Calculated properties

At the HSE06 level, the vacancy–P complex (V_Si–P_Si) in 4H-carborundum (space group P63mc) (4H crystal, complex on hexagonal (h) and cubic (k) silicon sites, Q = 0, electron spin 3/2, roughly Cs geometry) shows a net spin on all the C atoms of 2.86 electrons, a net spin on all the P atoms of 0.01 electrons and a net spin on all the Si atoms of 0.14 electrons.